Task: estimate the DFT-PBEsol result for a neutral Cu vacancy (8-fold site) in BaCu3Ga4 (P4/mmm) (32-atom cell).
Answer: density of states within about 0.4 eV of the Fermi energy 0.453 states/eV per atom